First-principles data

LAK run on NiB [Cmcm], C substituting for B, 25% C finished: mean density of states in a window of roughly ±0.4 eV centred on EF = 0.383 states/eV per atom
r²SCAN+SOC run on tetragonal NbV4Pt5 [P4/mmm, tetragonal], point defect Au_Pt (site 3 of 3), 10% Au-doped finished: mean density of states in a window of roughly ±0.4 eV centred on EF = 0.774 states/eV per atom
DFT (LDA) run on Ba3Sr3Ca8 [P-1], neutral Sr vacancy (next to 4 Ba, 6 Ca and 2 Sr), 28-atom cell finished: mean density of states in a window of roughly ±0.4 eV centred on EF = 1.391 states/eV per atom
SG4 run on trigonal W2C [P-31m, trigonal], point defect Ti_W, 1 out of 18 finished: mean density of states in a window of roughly ±0.4 eV centred on EF = 0.522 states/eV per atom
DFT-r2SCAN run on tetragonal V2W [I4/mmm, tetragonal] finished: mean density of states in a window of roughly ±0.4 eV centred on EF = 1.174 states/eV per atom
DFT (LDA) run on ScPt2Zn3 [P6/mmm] finished: mean density of states in a window of roughly ±0.4 eV centred on EF = 0.492 states/eV per atom
DFT-r2SCAN run on tetragonal HfTi4NbN6 [P4mm, tetragonal] finished: mean density of states in a window of roughly ±0.4 eV centred on EF = 0.403 states/eV per atom
r²SCAN-L run on orthorhombic TaNiSi [Pnma, orthorhombic], neutral point defect Ni_Ta, 24-site supercell finished: mean density of states in a window of roughly ±0.4 eV centred on EF = 0.545 states/eV per atom
rMS-RPBEl run on orthorhombic HfFeB4 [Cmmm, orthorhombic], neutral point defect C_i, 24-site supercell finished: mean density of states in a window of roughly ±0.4 eV centred on EF = 0.339 states/eV per atom
PBEsol+SOC run on Mn3PtNi4 [Cmmm] finished: mean density of states in a window of roughly ±0.4 eV centred on EF = 1.053 states/eV per atom, maximum local spin moment = 3.439 μB, max. abs. orbital moment on a single atom = 0.040 μB
AM05 run on Pd2AgZn [P4/mmm] finished: mean density of states in a window of roughly ±0.4 eV centred on EF = 0.247 states/eV per atom
AM05 run on tetragonal MgSc3Ru2 [P4/mmm, tetragonal] finished: mean density of states in a window of roughly ±0.4 eV centred on EF = 0.570 states/eV per atom
DFT-PBEsol run on HfZn8 [I4/mmm], neutral C interstitial, 27-atom cell finished: mean density of states in a window of roughly ±0.4 eV centred on EF = 0.319 states/eV per atom
DFT-r2SCAN run on MnCo2Al [Fm-3m], Ni substituting for Co, 6.25% Ni finished: mean density of states in a window of roughly ±0.4 eV centred on EF = 0.576 states/eV per atom, spin polarization near EF = 37.68 %, total magnetization of the cell = 33.49 μB, maximum local spin moment = 2.855 μB
DFT-r2SCAN run on tetragonal YScInAl [P4mm, tetragonal], point defect Hg_In, 1 out of 8 finished: mean density of states in a window of roughly ±0.4 eV centred on EF = 0.567 states/eV per atom
optB88-vdW run on TaW3SSe7 [Cm], neutral Se vacancy (site 3 of 7), 24-atom cell finished: mean density of states in a window of roughly ±0.4 eV centred on EF = 0.159 states/eV per atom